First-principles data

[GGA-PBEsol] ilmenite-type NiO3Ti, hafnium-on-nickel substitution, 1 in 8 (remark: not the ground state): net μ_spin per cell = 12 μ_B, maximum local spin moment = 1.402 μ_B